Simulation summary

clean β-Si3N4(0001) slab, C atom (in C6H18N3Ti; bonded to 3 H and N; one of 6 alike) of reacted Ti(NMe2)4 (split into C6H18N3Ti (on N and Si) and C2H6N (on Si)), areal coverage of 0.67 per square nanometer
functional: HSE06 ΔSCF on r2SCAN+rVV10 geometries
remark: not checked against measurements; the surface is metastable, as it has a lower form; other products may be lower
core-level C 1s binding-energy shift (relative to C bonded to 3 H and N in gaseous Ti(NMe2)4, a mean over 8 such atoms): 0.28 eV

α-cristobalite SiO2(101) with 4.9 F per nm², C atom (in C2H6N; bonded to 3 H and N; one of 2 alike) of reacted Zr(NMe2)4 (split into C6H18FN3Zr (with F from the slab, on O and Si) and C2H6N (on Si)), coverage 0.61 per nm²
functional: PBEsol ΔSCF on r2SCAN+rVV10 geometries
remark: not checked against measurements; other products may be lower
core-level C 1s binding-energy shift (relative to C bonded to 3 H and N in gaseous Zr(NMe2)4, a mean over 8 such atoms): 0.84 eV